orthorhombic LaYO₃(001)/t-HfO₂(100) stack by r2SCAN+rVV10 → work per unit area to separate the interface into two free surfaces 2.59 J/m2, minimum distance across the interface d_min 2.02 Å, interfacial dipole energy -1.57 eV
Pmmn Cu3Sn(001) on P-6m2 WC(10-10) by r2SCAN+rVV10 → work per unit area to separate the interface into two free surfaces 2.47 J/m2, minimum distance across the interface d_min 1.97 Å, V_CPD -0.914 eV
body-centered cubic Na(110)/tetragonal Hf₃Si₂(110) stack by r2SCAN+rVV10 → work per unit area to separate the interface into two free surfaces 1.63 J/m2, minimum distance across the interface d_min 3.01 Å, V_CPD -1.46 eV
cubic NaF(100)/cubic Ca₃BiN(100) stack by r2SCAN+rVV10 → work per unit area to separate the interface into two free surfaces 0.437 J/m2, minimum distance across the interface d_min 2.38 Å, interfacial dipole energy -0.981 eV
cubic Ir(100)/chalcopyrite MgGeAs₂(001) stack by r2SCAN+rVV10 (remark: this method failed a lab check: work of separation) → work per unit area to separate the interface into two free surfaces 3.68 J/m2
monoclinic Cu₂SiS₃(010)/cubic BeSe(110) stack by r2SCAN+rVV10 → work per unit area to separate the interface into two free surfaces 1.38 J/m2, minimum distance across the interface d_min 2.08 Å, interfacial dipole energy 0.485 eV
Cmcm ZrGe2(010) on Fm-3m CaSe(100) by r2SCAN+rVV10 (remark: this method failed a lab check: work of separation) → work per unit area to separate the interface into two free surfaces 0.883 J/m2
P-6m2 InSe(0001) on P63/mmc InGaO3(0001) by r2SCAN+rVV10 → work per unit area to separate the interface into two free surfaces 0.248 J/m2, minimum distance across the interface d_min 3.19 Å, interfacial dipole energy -0.322 eV
face-centered cubic Pd(111)/cubic ScPd₃(111) stack by r2SCAN+rVV10 → work per unit area to separate the interface into two free surfaces 3.95 J/m2, minimum distance across the interface d_min 2.73 Å, V_CPD 0.769 eV
cubic PbSe(100)/cubic RbH(100) stack, lattice match 2 by r2SCAN+rVV10 → work per unit area to separate the interface into two free surfaces 0.375 J/m2, minimum distance across the interface d_min 2.20 Å, interfacial dipole energy 1.91 eV
tetragonal Ni₃P(110)/trigonal BaMg₂Bi₂(0001) stack by r2SCAN+rVV10 (remark: this method failed a lab check: work of separation) → work per unit area to separate the interface into two free surfaces 1.47 J/m2
hexagonal MoS₂(0001)/cubic PbF₂(111) stack by r2SCAN+rVV10 → work per unit area to separate the interface into two free surfaces 0.301 J/m2, minimum distance across the interface d_min 3.01 Å, interfacial dipole energy -0.0834 eV
monoclinic ZrTe₃(001)/body-centered cubic Ta(110) stack by r2SCAN+rVV10 → work per unit area to separate the interface into two free surfaces 1.91 J/m2, minimum distance across the interface d_min 2.78 Å, V_CPD -0.0375 eV
Fm-3m NdTe(100) on Fm-3m TaN(100), fit 2 by r2SCAN+rVV10 → work per unit area to separate the interface into two free surfaces 0.999 J/m2, minimum distance across the interface d_min 2.40 Å, V_CPD 0.279 eV
cubic perovskite RbCaF₃(100)/high-temperature BaGeO₃(001) stack by r2SCAN+rVV10 → work per unit area to separate the interface into two free surfaces 0.981 J/m2, minimum distance across the interface d_min 2.25 Å, interfacial dipole energy 0.128 eV
rhombohedral Ga₂O₃(0001)/cubic Xe(111) stack by r2SCAN+rVV10 → work per unit area to separate the interface into two free surfaces 0.229 J/m2, minimum distance across the interface d_min 3.36 Å, interfacial dipole energy 0.379 eV
P63/mmc AuSn(10-10) on P63/mmc Hf(0001) by r2SCAN+rVV10 → work per unit area to separate the interface into two free surfaces 3.05 J/m2, minimum distance across the interface d_min 2.82 Å, V_CPD -0.253 eV
tetragonal CuAlS₂(101)/tetragonal BaSrTi₂O₆(100) [perovskite (110)] stack by r2SCAN+rVV10 → work per unit area to separate the interface into two free surfaces 1.46 J/m2, minimum distance across the interface d_min 1.76 Å, interfacial dipole energy 1.76 eV
hexagonal Mg(0001)/hexagonal MnAs(101̄0) stack by r2SCAN+rVV10 → work per unit area to separate the interface into two free surfaces 1.34 J/m2, minimum distance across the interface d_min 2.56 Å, V_CPD -1.06 eV
hexagonal AuSn(101̄1)/hexagonal Ru(101̄0) stack, lattice match 2 by r2SCAN+rVV10 → work per unit area to separate the interface into two free surfaces 3.17 J/m2, minimum distance across the interface d_min 2.54 Å, V_CPD -0.468 eV
cubic SrTiO₃(110)/tetragonal CuGaS₂(101) stack by r2SCAN+rVV10 → work per unit area to separate the interface into two free surfaces 0.562 J/m2, minimum distance across the interface d_min 1.86 Å, interfacial dipole energy -0.793 eV
face-centered cubic Au(111)/orthorhombic SnWO₄(100) stack, lattice match 2 by r2SCAN+rVV10 (remark: this method failed a lab check: work of separation) → work per unit area to separate the interface into two free surfaces 0.583 J/m2
rhombohedral SnSb₂Te₄(0001)/high-temperature hexagonal BaAl₂O₄(0001) stack by r2SCAN+rVV10 → work per unit area to separate the interface into two free surfaces 0.396 J/m2, minimum distance across the interface d_min 2.94 Å, interfacial dipole energy -0.588 eV
orthorhombic FeP₂(101)/cubic ZnSe(100) stack by r2SCAN+rVV10 → work per unit area to separate the interface into two free surfaces 1.08 J/m2, minimum distance across the interface d_min 2.28 Å, interfacial dipole energy 0.361 eV